- Os<sub>4</sub>Sc<sub>3</sub>Pa (Im-3m, cubic), spin-orbit: if heavy: Eliashberg theory (on r²SCAN's linear response, with PBEsol's spin-orbit correction) superconducting T<sub>c</sub> within the isotropic approximation to Eliashberg theory 0.0 K, superconducting transition temperature from anisotropic Eliashberg theory in r2SCAN, including any correction for spin-orbit coupling 0.0 K, electron-phonon interaction constant λ 0.24, α²F-weighted log-average phonon energy from r2SCAN, including any correction for SOC 14.9 meV, electronic heat capacity coefficient calculated with r2SCAN, after any correction for spin-orbit interaction 10.47 mJ/(mol K²), λ × mean-squared phonon energy from r2SCAN (SOC correction included, if any) 82 meV²
- half-Heusler SnCuMg: r2SCAN incompressibility 73 GPa
- rock salt ZrAs, (100) slab: r2SCAN work function Φ 3.8 eV
- Bi<sub>7</sub>La<sub>3</sub> (Cmmm, orthorhombic): Meep, on r²SCAN photomask dense-line image contrast 92.2 %, reticle-induced offset in best focus between two pitches 14.6 nm
- BiLa<sub>3</sub>O<sub>2</sub> (I4/mmm, tetragonal), (110) slab: r2SCAN surface energy γ 0.7 J/m2
- SnGeO<sub>4</sub> (I-4, tetragonal): r2SCAN calculated density 3.76 g/cc, decomposition energy (negative if stable) 260 meV/atom, cohesive energy 4.67 eV per atom
- Tl2Cu2SnTe4 (Ibam), (110) surface: r2SCAN (remark: perhaps lowered by a distortion) surface energy γ 0.2 J/m2
- IrSc<sub>6</sub>O<sub>12</sub> (R-3, rhombohedral): r2SCAN min. optical phonon freq. (Γ point) 144 cm-1
- NbW3 (Fm-3m): Ziman's formula (on r²SCAN's electron-phonon coupling, with PBEsol's spin-orbit correction) d ln ρ<sub>e</sub>-ph/dT at room temperature (r2SCAN, SOC-corrected where applicable) 0.373 % per K
- Ag2BeSnS4 (I-42m): r²SCAN's bands fitted to HSE06's (with spin-orbit coupling) E<sub>g</sub> used (HSE06+SOC) 1.45 eV
- Ga<sub>3</sub>Zn<sub>2</sub>Nd<sub>2</sub> (Cmcm, orthorhombic): r²SCAN with the coupling to phonons electronic heat capacity coefficient calculated with r2SCAN, after any correction for spin-orbit interaction 7.47 mJ/(mol K²)
- Li3AsO4 (Pmn21): TASK calculated E<sub>g</sub>,dir^TASK − E<sub>g</sub>,fund^TASK 0.11 eV